{"formula": "zirconium tin selenide (ZrSn₃Se₈)", "sg": "P-3m1", "case": "2D sheet, 2 layers", "xc": "PBE+D3(BJ)", "ionization potential [eV]": 5.97}
{"formula": "indium(III) nitride", "case": "(11-20) face, 3.6 Å film", "xc": "DFT-PBE", "γ_surf [J/m^2]": 1.05}
{"formula": "anhydrous sodium sulfate-V", "case": "(010) face, 11.9 Å film", "xc": "HSE06@PBE", "calculated smallest direct gap [eV]": 6.365}
{"formula": "W-Al compound WAl₅", "sg": "P6₃22", "case": "(10-10) face, 4.3 Å film", "xc": "revPBE", "calculated band gap [eV]": 0.00}
{"formula": "rutile-type silicon dioxide", "case": "(001) face, 5.4 Å film", "xc": "SevenNet-l3i5 (machine-learned potential)", "γ_surf [J/m^2]": 0.70, "experimental value": "SiO2 (phase not stated): mean surface energy 0.3 J/m²"}
{"formula": "cadmium mercury sulfide (Cd₅HgS₆)", "sg": "Cm", "xc": "DFT-PBEsol", "lattice parameter along the a axis [Å]": 21.41, "b [Å]": 4.125, "length of lattice vector c [Å]": 7.137}
{"formula": "ordered CdS₀.₈₇₅Se₀.₁₂₅", "sg": "Cmmm", "case": "neutral S vacancy (V_S) (site 3 of 3), 32-atom cell, from the pure elements", "xc": "DFT (r2SCAN)", "formation enthalpy [eV]": 2.64}
{"formula": "palladium bismuth antimonide (PdBiSb)", "sg": "P-1", "case": "(100) face, 8.0 Å film", "xc": "DFT-PBE", "average nearest-neighbour interatomic distance [Å]": 2.734, "film thickness (nucleus to nucleus) [Å]": 6.582, "shortest interatomic distance [Å]": 2.651}